First-principles data

Compound  Symmetry  System  Theory  Remark  Result
MoP  P-6m2  Co incorporated on the Mo sublattice  RPBE on r2SCAN geometries  not checked against measurements  defect formation energy of dissolved Co, chemical potentials fixed by bulk Co and bulk Mo 1.44 eV
wurtzite-type GaN with calcium substituted on 8.33% and hafnium on 8.33% of the cation sites  -  (0001) film at 0% biaxial strain, one quasi-random Ga40Ca4Hf4N48 cell  HSE06 on r2SCAN+rVV10 geometries  this method missed its lab check  theoretical E_gap (counting any defect levels) 2.94 eV
NH3* + F* → NH2* + HF* on RhAl(110) (Al/Rh termination)  -  -  r2SCAN+rVV10//rev-vdW-DF2  the same calculation in rev-vdW-DF2 missed its lab check; a lower minimum lies just before the saddle  ETS − EIS, with the reactants adsorbed separately as the initial state 1.12 eV
BHBr2 adsorbed on Mo(321)  -  -  detailed balance with unit sticking on RPBE//rev-vdW-DF2  the same calculation in rev-vdW-DF2 missed its lab check on binding energies  log10 of the rate constant for desorption in s⁻¹ at 200 °C -2.3; log10 of the rate constant for desorption in s⁻¹ at 300 °C 1.0; log10 of the rate constant for desorption in s⁻¹ at 400 °C 3.3
gas-phase electron–SiH(NCO) collision process yielding the Si(NCO)⁺ fragment ion, a neutral H atom and 2 free electrons  -  -  PBE0-D3(BJ)//ωB97X-D3(BJ)  not checked against measurements  Eth (thermochemical, 0 K) 9.99 eV
decomposition of adsorbed CH3CO to adsorbed CH3 and adsorbed CO on the Ru(10-15) surface  -  -  rev-vdW-DF2  not checked against measurements  energy of reaction with all species adsorbed separately -0.70 eV
InGaZnO4 (amorphous, 6.9 surface OH per nm²)  -  surface In atom (bonded to 4 O, and to C of the adsorbate; 1.3 Å below the adsorbate-free surface's top heavy atom) beside intact adsorbed MgCp2, coverage 0.86 per nm²  r2SCAN ΔSCF on r2SCAN+rVV10 geometries  its lab check passed, but had no case like this; one small patch, and a learned potential made the glass; the surface is metastable, as it has a lower form; partly dissociated, with a bond stretched by over 18%; its calibration, in a metal, may not carry over; a bond of the surface opens  In 3d5/2 binding energy (referenced to the vacuum level of the adsorbate-free surface, calibrated to one measured line) 449.35 eV
polar orthorhombic HfO2 (space group 29) with a cation-site Ti fraction of 6.25%  -  (001) film at -3% biaxial strain, one quasi-random Hf30Ti2O64 cell, uniform polarization reversal through the tetragonal structure  PBEsol  not checked against measurements; the tetragonal structure is no minimum here, so the path may pass by others  polarization reversal barrier 90.1 meV per formula unit; ΔE(reversed − initial), same dopant site occupancy 2.0 meV per formula unit; spontaneous polarisation along c, taken as half the switched charge 65.1 μC cm⁻²